Calculated properties

- Cu2ZnIn2Se4S in Cm: PET-OMat-S (machine-learned potential) (remark: without LO-TO splitting) highest zone-center phonon 297 cm-1
- gamma-caesium lead triiodide, -0.8% uniaxial strain along [100]: r2SCAN meta-GGA (remark: without LO-TO splitting) highest zone-center phonon 116 cm-1
- LiCu₃ in Pm-3m, No. 221: PET-OMAD-S (machine-learned potential) (remark: without LO-TO splitting) highest zone-center phonon 428 cm-1
- Y₂CrN in R-3m, No. 166: SevenNet-l3i5 (machine-learned potential) (remark: without LO-TO splitting) highest zone-center phonon 267 cm-1